Simulation summary

CoRuTa [No. 194], [0001] axis strained by +3%, remaining dimensions unchanged | HSE06 | lowest optical-branch frequency at the BZ center (negative for an imaginary mode): 97.23 1/cm
Ba₂SiO₄ (barium orthosilicate) [No. 139] | TM | formation energy per atom: -2.85 eV atom⁻¹ [experiment: Ba2SiO4 (Pnma): formation enthalpy = -2287.8 kJ/mol (298 K)]
WMo₂B₆ [No. 166] | PBEsol (remark: doubtful: the cells may differ in a second way, such as a distortion that only some of them made, so their differences needn't come from the stated change) | maximum phonon frequency at Γ (simulation cell): 899.3 1/cm
ordered In₀.₄Al₀.₆P₀.₈As₀.₂ [No. 44] | PBEsol | bulk modulus B0: 76 GPa
In₂YCsBr₆ [No. 146] | HSE06 | stiffness matrix element C33: 11.65 GPa | stiffness matrix element C44: 3.90 GPa | maximum phonon frequency at Γ (simulation cell): 176.2 1/cm | Poisson's ratio from the Hill-averaged bulk and shear moduli: 0.412 | longitudinal sound velocity vl (polycrystalline): 1.909 km/s | polycrystalline shear wave velocity: 0.738 km/s
ordered Si₀.₅Ge₀.₁₂₅Sn₀.₃₇₅ [No. 25] | MACE-MPA-0 (machine-learned potential) | Debye temperature from elastic constants: 259.6 K
anatase TiO2 [I41/amd] | HSE06 | theoretical smallest valence-to-conduction band gap at the same k-point: 4.022 eV [experiment: smallest direct gap = 3.5 eV (anatase)]
ordered ZrTe₀.₇₅Se₁.₂₅ [No. 8] | r2SCAN+D3(BJ) | formation energy per atom: -1.37 eV atom⁻¹